First-principles data

intermetallic LaCr4Al8 [I4/mmm]
functional: DFT-r2SCAN
magnetization M: 0.00 μB/atom

Sr2OTe [P4/nmm]
functional: r2SCAN+rVV10
magnetization M: 0.00 μB/atom

LuGaB2O6 [R-3]
functional: DFT-r2SCAN
magnetization M: 0.00 μB/atom

Sr(H2PO2)2 (strontium phosphinate) [C2/c]
functional: r2SCAN+rVV10
magnetization M: 0.00 μB/atom

NbCsB2O6 [Pmn2_1]
functional: DFT-HSE06
magnetization M: 0.00 μB/atom

MgNi2O3 (magnesium nickel oxide) [I4/mmm]
functional: DFT-r2SCAN
magnetization M: 0.00 μB/atom

BeCdGe2P4 [I-4]
functional: DFT-r2SCAN
magnetization M: 0.00 μB/atom

tetragonal thallium indium selenide
functional: r2SCAN+rVV10
magnetization M: 0.00 μB/atom